DFT results

r²SCAN run on Zr₃Sc₄O₁₂ [P1̄, no. 2] finished: shear elastic modulus = 79 GPa, Young modulus = 209 GPa
r2SCAN+rVV10 run on Er₅Ge₃N(101̄2) [P6₃/mcm, no. 193] finished: E_vac − E_F = 3.0 eV
r2SCAN+rVV10 run on AlNa₃Te₃ [P2₁/c, no. 14] finished: shear elastic modulus = 8 GPa, Young modulus = 22 GPa
r²SCAN run on BeOs₃Ti₄(1 1 1) [Im3̄m, no. 229] finished: surface energy γ = 3.1 J/m2
r²SCAN run on AlFeLiH₆ [R3, no. 146] finished: calculated density = 2.45 g/cm^3, formation energy ΔE_cp relative to the most competing phases = 187 meV/atom, cohesive energy E_c = 2.69 eV per atom
r²SCAN run on Mn₃Sb(101̄0) [P6₃/mmc, no. 194] finished: E_vac − E_F = 4.2 eV
r2SCAN+rVV10 run on Ca₂AsI [R3̄m, no. 166] finished: bulk elastic modulus = 36 GPa
r2SCAN+rVV10 run on AlAgO₂(101̄0) [P6₃/mmc, no. 194] finished: ionisation energy = 5.4 eV